Calculated properties

HSE06 on r2SCAN geometries gives an O atom (bonded to 2 Ga and 1 Zn; 2.98 Å from the defect) at an O vacancy (charge +2; the missing O was bonded to 1 In and 3 Zn; nearest metals Zn at 2.1 Å, In at 2.2 Å, Zn at 2.7 Å, Zn at 2.8 Å and Ga at 3.3 Å) in amorphous InGaZnO4 of low density (5.53 g/cm³) (remark: such values missed their lab check; a learned potential made the glass; the sign means little, as η is near 1) a C_Q(¹⁷O) of 3.92 MHz.